First-principles data

1. H-terminated (110) face of diamond, neutral P atom on C's site, 1.07 nm² cell: r2SCAN+rVV10 (remark: a carrier lies partly on the slab's underside; its electronic state is in doubt) mean P–host bond length with P one atomic layer below the topmost layer 1.71 Å, ⟨d(P–host)⟩ for P in atomic layer 3 1.70 Å, fourth-layer mean P–host bond length 1.69 Å, average P–host bond length in the fifth layer 1.69 Å
2. SiH3(NiPr2) on the clean bixbyite In2O3(111) surface, coverage 0.56 per nm², intact: rev-vdW-DF2//r2SCAN+rVV10 (remark: not checked against measurements; at best metastable, as a reacted form is lower in r2SCAN+rVV10) adsorption energy, negative when adsorption is favourable -0.84 eV